First-principles data

We ran r²SCAN on Ti2Os3Si (P-3m1) and found that its enthalpy of formation is -0.7 eV/atom.